Relaxed structures from a DFT study of these cases:
- interstitial N in LaSi2 (I41/amd)
- interstitial N next to a vacancy of La in LaSi2 (I41/amd)
- interstitial N next to a vacancy of Si in LaSi2 (I41/amd)

They can include metastable forms and reference structures, such as a clean host or a free molecule. Learned potentials proposed many of the starting structures, and made any amorphous part.

A periodic cell (La72NSi144), relaxed in r2SCAN:
217
Lattice="13.1152 -13.1152 0 -13.1152 -13.1152 0 0 -13.1152 -13.7244" pbc="T T T"
La -6.551 -28.416 -13.718
La -10.922 -24.038 -13.709
La -6.55 -24.039 -13.719
La 2.193 -19.679 -13.709
La 6.566 -19.678 -13.719
Si 0.002 -34.976 -12.558
Si -4.372 -30.604 -12.552
Si -0.003 -30.607 -12.561
Si 4.381 -30.616 -12.571
Si -4.372 -26.229 -12.552
Si -0.003 -26.225 -12.561
Si 4.381 -26.217 -12.571
Si 8.75 -26.229 -12.56
Si -8.738 -21.856 -12.553
Si -4.366 -21.855 -12.556
Si 0.002 -21.856 -12.558
Si 4.377 -21.861 -12.553
Si 8.749 -21.862 -12.556
Si -4.366 -17.488 -12.56
Si 0 -17.493 -12.558
Si 0 -13.109 -12.558
Si -8.742 -26.219 -12.542
Si 4.373 -17.498 -12.542
Si -0.003 -37.156 -11.457
Si -4.366 -32.79 -11.46
Si 0 -32.794 -11.462
Si 4.376 -32.794 -11.462
Si -8.739 -28.416 -11.461
Si -4.363 -28.416 -11.457
Si -0.001 -28.416 -11.478
Si 4.379 -28.416 -11.517
Si 8.751 -28.416 -11.471
Si -8.736 -24.035 -11.454
Si -4.366 -24.042 -11.46
Si 0 -24.039 -11.462
Si 4.376 -24.039 -11.462
Si 8.75 -24.043 -11.462
Si -4.365 -19.675 -11.462
Si -0.003 -19.676 -11.457
Si 4.379 -19.683 -11.454
Si 0.002 -15.301 -11.469
La -2.18 -30.603 -10.291
La 2.196 -30.606 -10.313
La -6.557 -26.227 -10.291
La -2.18 -26.229 -10.291
La 2.196 -26.226 -10.313
La 6.572 -26.222 -10.303
La -10.928 -21.857 -10.291
La -6.553 -21.854 -10.293
La -2.187 -21.858 -10.292
La 2.187 -21.86 -10.291
La 6.562 -21.863 -10.293
La 10.929 -21.859 -10.292
La -6.543 -17.495 -10.303
La -2.184 -17.488 -10.294
La 2.182 -17.491 -10.293
La 6.558 -17.49 -10.291
La -2.184 -13.114 -10.294
La 2.182 -13.111 -10.293
Si 0.046 -28.416 -9.162
Si 4.441 -28.416 -9.195
Si 0.002 -32.781 -9.132
Si -4.378 -28.416 -9.122
Si 0.002 -24.052 -9.132
Si -8.746 -24.04 -9.122
Si -4.37 -24.04 -9.124
Si 4.373 -24.048 -9.124
Si 8.749 -24.045 -9.126
Si -8.742 -19.67 -9.124
Si -4.366 -19.672 -9.126
Si -0.003 -19.675 -9.123
Si 4.369 -19.677 -9.122
Si 8.745 -19.677 -9.124
Si -4.376 -15.301 -9.134
Si -0.001 -15.301 -9.134
Si 4.362 -15.301 -9.127
Si -0.003 -10.927 -9.123
Si 2.346 -28.416 -8.139
Si -2.199 -28.416 -8.039
Si -2.185 -24.054 -8.031
Si 2.185 -24.056 -8.029
Si -6.561 -24.038 -8.032
Si 6.562 -24.045 -8.031
Si -10.93 -19.661 -8.029
Si -6.553 -19.672 -8.031
Si -2.186 -19.675 -8.027
Si 2.182 -19.678 -8.031
Si 6.554 -19.679 -8.032
Si 10.93 -19.663 -8.031
Si -6.543 -15.301 -8.029
Si -2.189 -15.301 -8.034
Si 2.18 -15.301 -8.031
Si 6.549 -15.301 -8.026
Si -2.186 -10.927 -8.027
Si 2.182 -10.924 -8.031
La -4.42 -26.215 -6.867
La 4.391 -26.234 -6.866
La -8.738 -21.859 -6.862
La -4.37 -21.86 -6.862
La 0 -21.857 -6.862
La 4.378 -21.858 -6.862
La 8.745 -21.858 -6.862
La -8.724 -17.483 -6.866
La -4.368 -17.486 -6.863
La -0.004 -17.49 -6.866
La 4.359 -17.492 -6.865
La 8.696 -17.502 -6.867
La -4.368 -13.116 -6.863
La -0.004 -13.113 -6.866
La 4.359 -13.11 -6.865
La 0 -8.745 -6.862
La 0.023 -30.529 -6.809
La 0.023 -26.304 -6.809
N 0.557 -28.416 -5.836
Si -2.444 -28.416 -5.708
Si 2.292 -28.416 -5.742
Si -2.189 -24.065 -5.696
Si -6.567 -24.038 -5.696
Si 2.21 -24.011 -5.695
Si 6.568 -24.042 -5.694
Si -10.905 -19.706 -5.695
Si -6.548 -19.675 -5.694
Si -2.185 -19.672 -5.692
Si 2.182 -19.68 -5.696
Si 6.548 -19.679 -5.696
Si 10.926 -19.652 -5.696
Si -6.559 -15.301 -5.691
Si -2.186 -15.301 -5.696
Si 2.176 -15.301 -5.695
Si 6.515 -15.301 -5.691
Si -2.185 -10.93 -5.692
Si 2.182 -10.922 -5.696
Si -2.208 -26.259 -4.599
Si -6.553 -21.858 -4.597
Si -2.183 -21.866 -4.604
Si 2.189 -21.856 -4.588
Si 6.562 -21.859 -4.597
Si -6.548 -17.488 -4.598
Si -2.186 -17.484 -4.599
Si 2.179 -17.492 -4.602
Si 6.537 -17.492 -4.602
Si 10.908 -17.458 -4.599
Si -6.548 -13.114 -4.598
Si -2.186 -13.118 -4.599
Si 2.179 -13.11 -4.602
Si 6.537 -13.11 -4.602
Si -2.183 -8.736 -4.604
Si 2.189 -8.746 -4.588
Si 2.284 -26.148 -4.547
Si -10.831 -17.569 -4.547
La -0.015 -28.416 -3.521
La -4.377 -24.044 -3.435
La 0.005 -24.044 -3.433
La 4.393 -24.034 -3.421
La -8.722 -19.683 -3.421
La -4.367 -19.675 -3.43
La -0.001 -19.676 -3.429
La 4.367 -19.681 -3.432
La 8.738 -19.673 -3.435
La -8.751 -15.301 -3.428
La -4.373 -15.301 -3.431
La -0.004 -15.301 -3.432
La 4.354 -15.301 -3.433
La 8.682 -15.301 -3.41
La -4.367 -10.927 -3.43
La -0.001 -10.926 -3.429
La 4.367 -10.921 -3.432
La 0.005 -6.558 -3.433
Si -2.186 -21.862 -2.269
Si 2.186 -21.865 -2.253
Si -6.552 -17.49 -2.26
Si -2.188 -17.489 -2.264
Si 2.181 -17.492 -2.267
Si 6.549 -17.495 -2.266
Si -6.552 -13.112 -2.26
Si -2.188 -13.113 -2.264
Si 2.181 -13.11 -2.267
Si 6.549 -13.107 -2.266
Si 10.923 -13.117 -2.26
Si -6.546 -8.737 -2.259
Si -2.186 -8.74 -2.269
Si 2.186 -8.737 -2.253
Si 6.569 -8.75 -2.259
Si -2.192 -4.37 -2.26
Si -10.902 -13.103 -2.23
Si 2.213 -4.383 -2.23
Si 0.012 -26.23 -1.169
Si -4.366 -21.859 -1.168
Si -0.004 -21.863 -1.17
Si 4.378 -21.854 -1.163
Si -4.369 -17.487 -1.164
Si -0.004 -17.489 -1.17
Si 4.368 -17.492 -1.177
Si 8.738 -17.493 -1.168
Si -4.369 -13.115 -1.164
Si -0.004 -13.113 -1.17
Si 4.368 -13.11 -1.177
Si 8.738 -13.109 -1.168
Si -4.366 -8.743 -1.168
Si -0.004 -8.739 -1.17
Si 4.378 -8.748 -1.163
Si 0.012 -4.372 -1.169
Si -8.728 -17.49 -1.147
Si -8.728 -13.112 -1.147
La -2.184 -24.045 -0.004
La -2.185 -19.676 -0.002
La 2.188 -19.676 0
La -10.927 -15.301 -0.007
La -2.188 -15.301 -0.006
La 2.184 -15.301 -0.012
La 6.561 -15.301 -0.013
La 10.929 -15.301 -0.01
La -2.185 -10.926 -0.002
La 2.188 -10.926 0
La 6.563 -10.926 0
La -6.552 -6.56 0
La -2.184 -6.557 -0.004

A periodic cell (La72NSi144), relaxed in r2SCAN:
217
Lattice="13.1152 -13.1152 0 -13.1152 -13.1152 0 0 -13.1152 -13.7244" pbc="T T T"
La -2.175 -37.097 -13.706
La -10.9 -23.997 -13.705
La 2.192 -19.68 -13.722
La -2.154 -15.339 -13.709
La 2.24 -15.325 -13.684
Si 0.01 -34.96 -12.553
Si -4.376 -30.606 -12.561
Si 0.004 -30.6 -12.56
Si 4.376 -30.598 -12.556
Si -4.375 -26.229 -12.565
Si 0.003 -26.23 -12.56
Si 4.38 -26.231 -12.563
Si 8.768 -26.221 -12.553
Si -8.743 -21.855 -12.554
Si -4.374 -21.854 -12.562
Si 0.003 -21.859 -12.559
Si 4.376 -21.867 -12.558
Si 8.744 -21.856 -12.558
Si -4.368 -17.492 -12.556
Si -8.75 -26.226 -12.535
Si 0.023 -17.509 -12.546
Si 4.379 -17.501 -12.548
Si 0.042 -13.14 -12.439
Si -4.373 -32.794 -11.465
Si 0.003 -32.781 -11.458
Si 4.373 -32.784 -11.461
Si -8.729 -28.423 -11.451
Si -4.374 -28.419 -11.477
Si 0.001 -28.418 -11.465
Si 4.379 -28.414 -11.463
Si 8.745 -28.417 -11.453
Si -8.732 -24.036 -11.451
Si -4.37 -24.039 -11.473
Si 0.002 -24.042 -11.467
Si 4.38 -24.049 -11.463
Si 8.748 -24.043 -11.459
Si -4.371 -19.669 -11.462
Si 0.004 -19.679 -11.453
Si 4.375 -19.683 -11.46
Si -13.093 -24.033 -11.44
Si 0.031 -15.333 -11.424
La -2.189 -30.607 -10.303
La 2.191 -30.601 -10.298
La -6.556 -26.228 -10.3
La -2.187 -26.232 -10.308
La 2.189 -26.231 -10.299
La 6.563 -26.231 -10.297
La -2.186 -21.856 -10.299
La 2.19 -21.864 -10.294
La 6.56 -21.866 -10.294
La 10.931 -21.857 -10.291
La -10.922 -21.848 -10.284
La -6.557 -21.847 -10.297
La -6.559 -17.487 -10.292
La -2.178 -17.491 -10.29
La 2.199 -17.5 -10.276
La 6.558 -17.498 -10.296
La -2.181 -13.118 -10.282
La 2.209 -13.115 -10.249
Si 0.002 -32.787 -9.124
Si -4.381 -28.426 -9.147
Si 0 -28.421 -9.131
Si 4.374 -28.416 -9.128
Si 4.374 -24.05 -9.126
Si -8.744 -24.035 -9.118
Si -4.375 -24.033 -9.14
Si 0.001 -24.044 -9.131
Si 8.744 -24.049 -9.123
Si -8.742 -19.67 -9.126
Si -4.373 -19.664 -9.125
Si 0.004 -19.674 -9.118
Si 4.375 -19.684 -9.125
Si 8.74 -19.683 -9.131
Si -4.375 -15.303 -9.12
Si 0.016 -15.311 -9.095
Si 4.374 -15.307 -9.117
Si 0.006 -10.927 -9.107
Si -2.202 -28.426 -8.061
Si 2.189 -28.418 -8.036
Si 6.556 -24.05 -8.029
Si -6.557 -24.035 -8.038
Si -2.192 -24.042 -8.048
Si 2.185 -24.049 -8.032
Si -10.928 -19.664 -8.03
Si -6.559 -19.67 -8.03
Si -2.188 -19.672 -8.032
Si 2.19 -19.683 -8.025
Si 6.554 -19.684 -8.031
Si 10.925 -19.674 -8.038
Si -6.56 -15.3 -8.027
Si -2.186 -15.306 -8.025
Si 2.195 -15.311 -8.008
Si 6.555 -15.307 -8.038
Si -2.187 -10.929 -8.025
Si 2.189 -10.918 -8.015
La -0.007 -30.606 -6.866
La -4.395 -26.231 -6.906
La -0.005 -26.233 -6.874
La 4.366 -26.231 -6.859
La -0.001 -21.857 -6.865
La 4.37 -21.866 -6.861
La 8.739 -21.864 -6.861
La -8.744 -21.847 -6.859
La -4.379 -21.848 -6.871
La -8.742 -17.487 -6.863
La -4.377 -17.486 -6.858
La 0.003 -17.492 -6.852
La 4.372 -17.498 -6.86
La 8.73 -17.5 -6.879
La -4.375 -13.116 -6.856
La 4.37 -13.113 -6.856
La 0 -8.74 -6.856
La 0.001 -13.116 -6.848
Si -2.217 -28.449 -5.731
Si 2.184 -28.417 -5.703
Si -6.569 -24.036 -5.705
Si -2.208 -24.033 -5.716
Si 2.181 -24.043 -5.696
Si 6.55 -24.049 -5.693
Si -10.93 -19.669 -5.694
Si -6.559 -19.668 -5.694
Si -2.189 -19.666 -5.697
Si 2.187 -19.679 -5.69
Si 6.554 -19.683 -5.695
Si 10.925 -19.679 -5.703
Si -6.565 -15.299 -5.692
Si -2.187 -15.303 -5.69
Si 2.188 -15.304 -5.678
Si 6.543 -15.308 -5.705
Si -2.187 -10.927 -5.689
Si 2.185 -10.924 -5.683
Si -2.228 -26.256 -4.716
Si 2.161 -26.221 -4.602
Si -6.558 -21.855 -4.601
Si 2.185 -21.856 -4.598
Si 6.553 -21.867 -4.598
Si -2.196 -21.845 -4.602
Si -10.933 -17.492 -4.599
Si -6.562 -17.483 -4.6
Si -2.189 -17.484 -4.595
Si 2.19 -17.491 -4.594
Si 6.551 -17.501 -4.607
Si 10.906 -17.509 -4.61
Si -6.566 -13.116 -4.593
Si -2.189 -13.115 -4.595
Si 2.189 -13.114 -4.59
Si 6.564 -13.111 -4.621
Si -2.189 -8.744 -4.597
Si 2.188 -8.738 -4.594
La -4.401 -23.997 -3.45
La 8.689 -15.325 -3.472
La -0.032 -28.454 -3.447
La -0.011 -23.982 -3.45
La 4.357 -24.048 -3.426
La -8.744 -19.673 -3.43
La -4.377 -19.663 -3.431
La 0 -19.661 -3.432
La 4.373 -19.674 -3.43
La 8.738 -19.68 -3.433
La -8.751 -15.307 -3.431
La -4.379 -15.296 -3.431
La -0.001 -15.3 -3.428
La 4.381 -15.299 -3.431
La -4.379 -10.934 -3.43
La 0 -10.928 -3.428
La 4.377 -10.931 -3.43
La -0.003 -6.562 -3.431
Si -2.304 -26.057 -2.4
Si -2.188 -21.825 -2.264
Si 2.186 -21.849 -2.261
Si -6.563 -17.484 -2.265
Si -2.189 -17.48 -2.259
Si 2.192 -17.48 -2.26
Si 6.555 -17.494 -2.269
Si -10.934 -13.148 -2.256
Si -6.589 -13.116 -2.255
Si -2.184 -13.114 -2.26
Si 2.19 -13.116 -2.254
Si 6.593 -13.109 -2.284
Si -6.564 -8.747 -2.262
Si -2.189 -8.745 -2.261
Si 2.19 -8.747 -2.259
Si 6.558 -8.736 -2.264
Si -2.198 -4.377 -2.271
Si 2.194 -4.38 -2.261
N 12.022 -14.001 -1.716
Si 4.371 -21.851 -1.167
Si -4.372 -21.849 -1.17
Si 0.003 -21.825 -1.168
Si -8.741 -17.494 -1.163
Si -4.378 -17.48 -1.171
Si 0.003 -17.48 -1.172
Si 4.377 -17.484 -1.167
Si 8.735 -17.495 -1.17
Si -4.376 -13.116 -1.177
Si -0.002 -13.114 -1.171
Si 4.403 -13.116 -1.176
Si 8.749 -13.148 -1.175
Si -4.376 -8.747 -1.172
Si 0.003 -8.745 -1.17
Si 4.378 -8.747 -1.169
Si 0.012 -4.377 -1.16
Si -8.779 -13.109 -1.147
Si 0.118 -26.057 -1.031
La -2.185 -19.661 0.001
La 2.191 -19.663 0
La -6.566 -15.299 0
La -2.185 -15.3 -0.003
La 2.194 -15.296 0
La 6.565 -15.307 0
La -6.563 -10.931 -0.001
La -2.186 -10.928 -0.003
La 2.193 -10.934 -0.001
La 6.573 -10.933 -0.005
La -6.557 -6.558 -0.001
La -2.183 -6.562 0
La 6.557 -6.559 -0.002

A periodic cell (La71NSi144), relaxed in r2SCAN:
216
Lattice="13.1152 -13.1152 0 -13.1152 -13.1152 0 0 -13.1152 -13.7244" pbc="T T T"
La -6.566 -28.412 -13.721
La -2.191 -28.415 -13.719
La 2.187 -28.414 -13.718
La 6.546 -28.414 -13.719
La -6.564 -19.681 -13.722
La -2.183 -19.675 -13.723
Si -0.233 -12.985 -12.738
Si -0.004 -35.004 -12.583
Si -4.373 -30.6 -12.552
Si 4.361 -30.605 -12.556
Si 8.724 -26.259 -12.563
Si -8.765 -26.22 -12.57
Si -4.377 -26.231 -12.554
Si -0.004 -26.233 -12.55
Si 4.36 -26.226 -12.557
Si -8.74 -21.855 -12.562
Si 4.373 -21.855 -12.558
Si 8.735 -21.867 -12.555
Si -4.375 -21.844 -12.552
Si 0.003 -21.815 -12.552
Si -4.372 -17.458 -12.561
Si 4.38 -17.494 -12.557
Si -0.001 -30.605 -12.547
Si 0.056 -17.512 -12.548
N 0.751 -14.241 -12.045
Si -4.368 -32.791 -11.463
Si -0.001 -32.82 -11.468
Si 4.366 -32.79 -11.46
Si -4.376 -28.418 -11.454
Si -0.003 -28.415 -11.458
Si 4.37 -28.417 -11.465
Si 8.736 -24.073 -11.477
Si -13.067 -24.048 -11.486
Si -8.746 -24.04 -11.465
Si -4.375 -24.042 -11.467
Si -0.002 -24.033 -11.472
Si 4.364 -24.039 -11.465
Si 4.384 -19.676 -11.455
Si -4.381 -19.647 -11.473
Si -4.328 -15.302 -11.47
Si 4.35 -15.312 -11.455
Si -0.007 -19.635 -11.44
Si -0.23 -15.475 -11.315
La -2.184 -30.606 -10.289
La 2.177 -30.609 -10.29
La -6.567 -26.237 -10.294
La -2.191 -26.232 -10.293
La 2.18 -26.232 -10.295
La 6.541 -26.233 -10.297
La -10.924 -21.867 -10.293
La -6.565 -21.86 -10.294
La 6.561 -21.859 -10.294
La 10.934 -21.876 -10.303
La -2.188 -21.848 -10.3
La 2.188 -21.85 -10.292
La -6.573 -17.487 -10.297
La -2.226 -17.491 -10.313
La 6.562 -17.49 -10.288
La 2.167 -13.176 -10.312
La -2.233 -13.139 -10.306
La 2.222 -17.543 -10.248
Si 0 -32.796 -9.131
Si -4.374 -28.419 -9.117
Si -0.004 -28.419 -9.121
Si 4.361 -28.419 -9.127
Si -8.751 -24.061 -9.128
Si 8.742 -24.057 -9.141
Si -4.384 -24.043 -9.134
Si -0.003 -24.039 -9.137
Si 4.377 -24.043 -9.131
Si -8.749 -19.676 -9.123
Si -4.384 -19.67 -9.136
Si 0.003 -19.664 -9.105
Si 4.392 -19.68 -9.114
Si 8.752 -19.676 -9.128
Si -4.399 -15.307 -9.143
Si 4.391 -15.321 -9.111
Si -0.008 -10.959 -9.14
Si 0.058 -15.353 -9.012
Si -2.196 -24.038 -8.053
Si -2.189 -28.416 -8.014
Si 2.179 -28.417 -8.025
Si -6.569 -24.05 -8.031
Si 2.187 -24.041 -8.049
Si 6.564 -24.048 -8.04
Si -10.935 -19.68 -8.029
Si -6.568 -19.669 -8.035
Si -2.196 -19.67 -8.033
Si 2.202 -19.686 -8.019
Si 6.573 -19.674 -8.024
Si 10.932 -19.685 -8.034
Si -6.577 -15.303 -8.024
Si -2.189 -15.322 -8.023
Si 2.232 -15.332 -7.978
Si 6.564 -15.305 -8.011
Si -2.185 -10.945 -8.041
Si 2.181 -10.949 -8.031
La -0.006 -30.607 -6.856
La -4.373 -26.227 -6.86
La -0.006 -26.222 -6.87
La 4.371 -26.225 -6.871
La -8.747 -21.862 -6.865
La -4.39 -21.852 -6.874
La -0.002 -21.852 -6.875
La 4.388 -21.858 -6.866
La 8.751 -21.87 -6.872
La -8.754 -17.492 -6.861
La -4.386 -17.488 -6.866
La -4.376 -13.121 -6.869
La 0.005 -13.128 -6.858
La 4.378 -13.123 -6.853
La 0.002 -8.758 -6.873
La 0.005 -17.508 -6.818
La 4.395 -17.501 -6.837
La 8.756 -17.492 -6.85
Si -2.184 -28.412 -5.676
Si 2.174 -28.415 -5.689
Si -6.563 -24.041 -5.693
Si -2.203 -24.022 -5.723
Si 2.197 -24.026 -5.721
Si 6.57 -24.044 -5.705
Si -10.936 -19.679 -5.693
Si -6.565 -19.671 -5.699
Si -2.2 -19.663 -5.7
Si 2.196 -19.671 -5.688
Si 6.579 -19.677 -5.688
Si 10.935 -19.687 -5.699
Si -6.566 -15.302 -5.691
Si -2.193 -15.308 -5.691
Si 2.203 -15.316 -5.652
Si 6.575 -15.302 -5.673
Si -2.183 -10.938 -5.703
Si 2.187 -10.929 -5.695
Si -2.19 -26.193 -4.604
Si 2.191 -26.204 -4.632
Si -6.563 -21.856 -4.603
Si 6.574 -21.856 -4.603
Si -2.201 -21.845 -4.615
Si 2.195 -21.849 -4.612
Si -10.935 -17.494 -4.594
Si -6.57 -17.487 -4.598
Si -2.202 -17.487 -4.59
Si 2.201 -17.495 -4.571
Si 6.578 -17.492 -4.578
Si 10.937 -17.505 -4.574
Si -6.56 -13.112 -4.606
Si -2.188 -13.116 -4.6
Si 2.192 -13.114 -4.589
Si 6.565 -13.108 -4.584
Si -2.181 -8.75 -4.602
Si 2.184 -8.745 -4.599
La -0.003 -23.994 -3.49
La 4.384 -24.026 -3.452
La -0.017 -28.4 -3.407
La -4.378 -24.026 -3.438
La -8.748 -19.674 -3.434
La -4.387 -19.666 -3.433
La -0.004 -19.661 -3.432
La 4.388 -19.67 -3.429
La 8.757 -19.679 -3.425
La -8.751 -15.292 -3.431
La -4.376 -15.299 -3.428
La -0.004 -15.301 -3.42
La 4.389 -15.302 -3.413
La 8.774 -15.294 -3.395
La -4.367 -10.928 -3.433
La -0.001 -10.93 -3.43
La 4.374 -10.924 -3.43
La -0.001 -6.563 -3.425
Si 2.201 -26.192 -2.306
Si -2.197 -21.842 -2.279
Si 2.194 -21.831 -2.278
Si -6.567 -17.481 -2.262
Si -2.194 -17.482 -2.257
Si -6.556 -13.112 -2.271
Si -2.19 -13.115 -2.262
Si 2.187 -13.115 -2.255
Si 10.933 -13.149 -2.284
Si -6.546 -8.742 -2.266
Si -2.184 -8.734 -2.262
Si 2.185 -8.743 -2.263
Si 6.554 -8.737 -2.266
Si 2.155 -4.374 -2.26
Si 2.19 -17.484 -2.242
Si 6.597 -17.488 -2.244
Si 10.934 -17.416 -2.249
Si 6.588 -13.108 -2.248
Si 0.017 -26.133 -1.309
Si -4.377 -21.846 -1.168
Si -0.005 -21.848 -1.195
Si 4.387 -21.847 -1.178
Si -8.759 -17.48 -1.17
Si -4.378 -17.485 -1.163
Si -0.005 -17.485 -1.159
Si 4.39 -17.49 -1.166
Si 8.777 -17.473 -1.157
Si -8.736 -13.09 -1.186
Si -4.373 -13.111 -1.166
Si -0.005 -13.112 -1.163
Si 4.384 -13.108 -1.168
Si 8.777 -13.112 -1.164
Si -4.366 -8.747 -1.163
Si 0.001 -8.744 -1.164
Si 4.372 -8.74 -1.171
Si -0.03 -4.338 -1.156
La -2.226 -24.005 -0.021
La 2.211 -23.974 -0.05
La -2.187 -19.674 -0.002
La 2.184 -19.676 0
La -10.925 -15.259 -0.012
La -6.559 -10.925 -0.003
La -2.185 -10.919 0
La 2.181 -10.921 0
La 6.544 -10.914 0
La 2.207 -6.569 0
La 6.556 -6.554 0

A periodic cell (La71NSi144), relaxed in r2SCAN:
216
Lattice="13.1152 -13.1152 0 -13.1152 -13.1152 0 0 -13.1152 -13.7244" pbc="T T T"
La -6.551 -32.791 -13.723
La 2.179 -32.791 -13.723
La -10.901 -28.416 -13.722
La -6.547 -28.416 -13.722
La 2.175 -28.416 -13.722
La 6.529 -28.416 -13.722
La -10.917 -24.033 -13.721
La -6.551 -24.042 -13.723
La 2.179 -24.042 -13.723
La 6.546 -24.033 -13.721
La -6.57 -19.684 -13.721
La 2.198 -19.684 -13.721
Si -0.006 -34.994 -12.55
Si -4.364 -30.601 -12.555
Si -0.008 -30.601 -12.555
Si 4.36 -30.606 -12.555
Si 8.731 -26.265 -12.55
Si -8.732 -26.226 -12.555
Si -4.364 -26.231 -12.555
Si -0.008 -26.231 -12.555
Si 4.36 -26.226 -12.555
Si -8.743 -21.859 -12.553
Si 4.372 -21.859 -12.553
Si 8.75 -21.879 -12.55
Si -4.366 -21.839 -12.55
Si -0.006 -21.839 -12.55
Si -4.384 -17.452 -12.55
Si 0.012 -17.452 -12.55
Si 4.383 -17.491 -12.555
Si 0.012 -13.15 -12.55
Si -4.364 -32.789 -11.46
Si -0.008 -32.789 -11.46
Si 4.364 -32.791 -11.458
Si -8.74 -28.416 -11.467
Si -4.367 -28.416 -11.453
Si -0.005 -28.416 -11.453
Si 4.368 -28.416 -11.467
Si 8.743 -24.079 -11.468
Si -8.736 -24.042 -11.458
Si -4.364 -24.043 -11.46
Si -0.008 -24.043 -11.46
Si 4.364 -24.042 -11.458
Si 4.379 -19.675 -11.458
Si -4.372 -19.638 -11.468
Si 0.001 -19.638 -11.468
Si -4.312 -15.301 -11.474
Si -0.06 -15.301 -11.474
Si 0.001 -10.964 -11.468
La -2.186 -30.598 -10.284
La 2.179 -30.604 -10.296
La -6.551 -26.229 -10.296
La -2.186 -26.234 -10.284
La 2.179 -26.229 -10.296
La 6.543 -26.229 -10.292
La -10.932 -21.857 -10.293
La -6.554 -21.86 -10.293
La -2.186 -21.855 -10.292
La 2.183 -21.86 -10.293
La 6.561 -21.857 -10.293
La 10.929 -21.862 -10.292
La -6.572 -17.489 -10.292
La -2.186 -17.468 -10.325
La 2.2 -17.489 -10.292
La 6.564 -17.489 -10.296
La -2.186 -13.134 -10.325
La 2.2 -13.114 -10.292
Si -0.004 -32.782 -9.122
Si -4.372 -28.416 -9.114
Si 0 -28.416 -9.114
Si 4.372 -28.416 -9.129
Si -4.367 -24.051 -9.122
Si -0.004 -24.051 -9.122
Si -8.744 -24.04 -9.123
Si 4.372 -24.04 -9.123
Si 8.739 -24.044 -9.136
Si -8.743 -19.677 -9.123
Si -4.376 -19.673 -9.136
Si 0.004 -19.673 -9.136
Si 4.371 -19.677 -9.123
Si 8.748 -19.667 -9.122
Si -4.395 -15.301 -9.149
Si 0.024 -15.301 -9.149
Si 4.371 -15.301 -9.129
Si 0.004 -10.929 -9.136
Si -2.186 -15.301 -8.053
Si -2.186 -28.416 -8.005
Si 2.194 -28.416 -8.039
Si -2.186 -24.056 -8.01
Si -6.557 -24.048 -8.033
Si 2.185 -24.048 -8.033
Si 6.56 -24.041 -8.033
Si -10.93 -19.669 -8.033
Si -6.555 -19.676 -8.033
Si -2.186 -19.667 -8.037
Si 2.183 -19.676 -8.033
Si 6.558 -19.669 -8.033
Si 10.929 -19.661 -8.01
Si -6.566 -15.301 -8.024
Si 2.194 -15.301 -8.024
Si 6.55 -15.301 -8.039
Si -2.186 -10.935 -8.037
Si 2.183 -10.926 -8.033
La 4.387 -26.224 -6.866
La -8.743 -21.859 -6.861
La -4.366 -21.867 -6.864
La -0.006 -21.867 -6.864
La 4.372 -21.859 -6.861
La 8.749 -21.851 -6.864
La -8.729 -17.493 -6.866
La -4.369 -17.486 -6.875
La -0.003 -17.486 -6.875
La 4.357 -17.493 -6.866
La -4.369 -13.116 -6.875
La -0.003 -13.116 -6.875
La 4.357 -13.109 -6.866
La -0.006 -8.736 -6.864
La 0.006 -30.592 -6.844
La -4.377 -26.241 -6.844
La 0.006 -26.241 -6.844
La 8.738 -17.477 -6.844
Si -2.186 -28.416 -5.675
Si 2.233 -28.416 -5.713
Si -2.186 -24.093 -5.664
Si -6.567 -24.047 -5.696
Si 2.195 -24.047 -5.696
Si 6.57 -24.036 -5.696
Si -10.92 -19.67 -5.696
Si -6.545 -19.681 -5.696
Si -2.186 -19.69 -5.696
Si 2.174 -19.681 -5.696
Si 6.549 -19.67 -5.696
Si 10.929 -19.625 -5.664
Si -6.544 -15.301 -5.691
Si -2.186 -15.301 -5.716
Si 2.172 -15.301 -5.691
Si 6.51 -15.301 -5.713
Si -2.186 -10.912 -5.696
Si 2.174 -10.921 -5.696
Si 2.216 -26.225 -4.597
Si -6.552 -21.87 -4.597
Si -2.186 -21.887 -4.608
Si 2.18 -21.87 -4.597
Si 6.564 -21.848 -4.597
Si -10.899 -17.492 -4.597
Si -6.544 -17.494 -4.602
Si -2.186 -17.492 -4.616
Si 2.172 -17.494 -4.602
Si 6.527 -17.492 -4.597
Si -6.544 -13.108 -4.602
Si -2.186 -13.11 -4.616
Si 2.172 -13.108 -4.602
Si 6.527 -13.11 -4.597
Si -2.186 -8.715 -4.608
Si 2.18 -8.732 -4.597
Si -2.186 -26.2 -4.53
Si 10.929 -17.517 -4.53
La 0.136 -28.416 -3.418
La -4.412 -24.041 -3.43
La 0.041 -24.041 -3.43
La 4.385 -24.04 -3.432
La -8.73 -19.677 -3.432
La -4.365 -19.683 -3.43
La -0.007 -19.683 -3.43
La 4.358 -19.677 -3.432
La 8.703 -19.676 -3.43
La -8.715 -15.301 -3.43
La -4.362 -15.301 -3.436
La -0.01 -15.301 -3.436
La 4.344 -15.301 -3.43
La 8.607 -15.301 -3.418
La -4.365 -10.919 -3.43
La -0.007 -10.919 -3.43
La 4.358 -10.925 -3.432
La 0.041 -6.561 -3.43
N 10.929 -15.301 -2.375
Si -2.186 -21.927 -2.263
Si 2.184 -21.856 -2.26
Si -6.542 -17.489 -2.266
Si -2.186 -17.496 -2.276
Si 2.17 -17.489 -2.266
Si 6.53 -17.5 -2.26
Si -10.901 -13.102 -2.26
Si -6.542 -13.113 -2.266
Si -2.186 -13.106 -2.276
Si 2.17 -13.113 -2.266
Si 6.53 -13.102 -2.26
Si -6.556 -8.746 -2.26
Si -2.186 -8.675 -2.263
Si 2.184 -8.746 -2.26
Si 6.559 -8.741 -2.26
Si 2.214 -4.385 -2.26
Si 10.929 -17.006 -2.09
Si 10.929 -13.596 -2.09
Si 0.012 -26.188 -1.153
Si -4.367 -21.864 -1.161
Si -0.005 -21.864 -1.161
Si 4.372 -21.859 -1.165
Si -8.725 -17.491 -1.164
Si -4.363 -17.491 -1.167
Si -0.009 -17.491 -1.167
Si 4.353 -17.491 -1.164
Si 8.732 -17.529 -1.153
Si -8.725 -13.111 -1.164
Si -4.363 -13.111 -1.167
Si -0.009 -13.111 -1.167
Si 4.353 -13.111 -1.164
Si 8.732 -13.073 -1.153
Si -4.367 -8.738 -1.161
Si -0.005 -8.738 -1.161
Si 4.372 -8.743 -1.165
Si 0.012 -4.414 -1.153
La -2.186 -19.688 -0.007
La -2.186 -15.301 -0.004
La 10.929 -10.975 0.001
La -2.186 -10.914 -0.007
La -2.186 -6.512 0.001
